Computed values

TiNbCo6 (space group #187), Sn-for-Nb substitution, 1 out of 6 by r2SCAN+SOC (remark: doubtful: it includes the strain energy of another functional's geometry) → substitution energy 1.88 eV
Ni2GeO4 (space group #227), H-for-O substitution, 1 out of 16 by DFT (PBEsol) → substitution energy 2.88 eV
NbAu2 (space group Cmcm), Pt substituting for Au, 1 in 24 by r2SCAN+SOC (remark: doubtful: it includes the strain energy of another functional's geometry) → substitution energy -1.02 eV
Au3CuIn2 (space group #99), Ga-for-In substitution (next to 6 Au and 4 Cu), 1 out of 8 by DFT (r2SCAN) → substitution energy 0.09 eV
AgCuCdGeSe4 (space group #82), Zn-for-Ag substitution, 1 out of 4 by r2SCAN+rVV10 → substitution energy -0.29 eV
wurtz-stannite MgCu2SiSe4, B-for-Si substitution, 1 out of 4 by DFT (LDA) (remark: doubtful: it includes the strain energy of another functional's geometry) → substitution energy 1.15 eV
BeP2 (space group #15), Pb-for-P substitution (site 1 of 5), 1 out of 16 by AM05 (remark: doubtful: it includes the strain energy of another functional's geometry) → substitution energy 2.57 eV
BaPbSn2O6 (space group #25), K-for-Ba substitution, 1 out of 4 by vdW-DF2 (remark: doubtful: it includes the strain energy of another functional's geometry) → substitution energy 4.20 eV
anatase TiO2, Rh-for-Ti substitution, 1 out of 10 by hybrid DFT (HSE06) (remark: doubtful: it includes the strain energy of another functional's geometry) → substitution energy 8.50 eV
Ba3Sc4O9 (space group R-3m), Mn substituting for Sc (site 2 of 2), 1 in 12 by r2SCAN+rVV10 → substitution energy 4.43 eV
ordered InP0.4As0.6 (space group #22), Sn-for-As substitution (site 2 of 2), 1 out of 9 by hybrid DFT (HSE06) → substitution energy 1.90 eV
Zn2PBr (space group #115), S-for-Br substitution, 1 out of 8 by DFT (PBEsol) → substitution energy 0.69 eV
B2 PdIn, Hf-for-In substitution, 1 out of 16 by SevenNet-l3i5 (machine-learned potential) → substitution energy -0.78 eV
primitive tetragonal YRh4B4, S-for-B substitution, 1 out of 16 by SevenNet-0 (machine-learned potential) → substitution energy 0.60 eV
HfWSi (space group #62), Nb-for-Hf substitution, 1 out of 8 by LAK (remark: doubtful: it includes the strain energy of another functional's geometry) → substitution energy 0.60 eV
Ta2Mo3S5Se5 (space group #1), Cr-for-Mo substitution (next to 4 S and 2 Se), 1 out of 6 by r2SCAN+rVV10 → substitution energy 1.15 eV
Cu2GaAlTe4 (space group I-4), Ge substituting for Al, 1 in 4 by DFT (PBEsol) → substitution energy 1.39 eV
corundum-type In2S3, Pt-for-In substitution, 1 out of 12 by hybrid DFT (HSE06) (remark: doubtful: it includes the strain energy of another functional's geometry) → substitution energy 1.86 eV
SrHfO3 (space group #63), Re-for-Sr substitution (8-fold site), 1 out of 8 by hybrid DFT (HSE06) (remark: doubtful: the cell's symmetry or starting geometry may have kept it from a lower structure) → substitution energy 9.00 eV
6R-TaSe2, Si-for-Se substitution (site 3 of 4), 1 out of 16 by DFT (r2SCAN) (remark: doubtful: it includes the strain energy of another functional's geometry) → substitution energy 2.63 eV
Ag2TeSe4 (space group #55), Nb-for-Te substitution, 1 out of 4 by DFT (PBEsol) → substitution energy -2.21 eV
BaNi2P2O8 (space group #148), Si-for-P substitution, 1 out of 8 by DFT (r2SCAN) (remark: not the ground state; doubtful: it includes the strain energy of another functional's geometry) → substitution energy 0.88 eV
delta-Pd2Al3, Sn-for-Pd substitution, 1 out of 18 by DFT (LDA) (remark: doubtful: it includes the strain energy of another functional's geometry) → substitution energy 2.93 eV
InGaZnO4 (space group #160), Co-for-Ga substitution, 1 out of 4 by DFT (r2SCAN) (remark: doubtful) → substitution energy 2.67 eV
Heusler NbRu2Al, Ca-for-Nb substitution, 1 out of 8 by DFT (r2SCAN) → substitution energy 3.29 eV
La3Rh2In3 (space group P31m), Cd substituting for In, 1 in 9 by BEEF-vdW (remark: doubtful: it includes the strain energy of another functional's geometry) → substitution energy 0.20 eV
Zr4S5SeTe2 (space group #6), As-for-S substitution (site 5 of 5), 1 out of 15 by rVV10 (remark: doubtful) → substitution energy 2.12 eV
ordered Cd0.6Hg0.4Se (space group #8), In-for-Cd substitution (site 2 of 2), 1 out of 9 by SCAN+rVV10 (remark: doubtful: it includes the strain energy of another functional's geometry) → substitution energy 0.43 eV
In3Te4 (space group R-3m), Mg substituting for In (site 2 of 2), 1 in 12 by r2SCAN+D3(BJ) → substitution energy -0.83 eV
purple plague (AuAl2), Re-for-Au substitution, 1 out of 16 by r2SCAN+SOC (remark: doubtful) → substitution energy 2.47 eV
Ti2Sn3S6Se4 (space group #2), Cl-for-S substitution (next to 1 Ti), 1 out of 12 by HSE06+D3(BJ) (remark: doubtful: it includes the strain energy of another functional's geometry) → substitution energy -0.85 eV
Ti2MoPd (space group #123), Mn-for-Mo substitution, 1 out of 8 by SevenNet-l3i5 (machine-learned potential) → substitution energy 0.21 eV